| compound | symmetry | case | functional | lower vibrational energy ħω of F perpendicular to the migration path (host atoms fixed) [meV] | higher vibrational energy ħω of F perpendicular to the migration path (host atoms fixed) [meV] |
|---|---|---|---|---|---|
| cubic hafnium carbide | Fm-3m | F interstitial migration, F substitutional on a C site by kick-out in the ground state, highest saddle of 3D migration, F coordinated by 1 C | r2SCAN | 61 | 83 |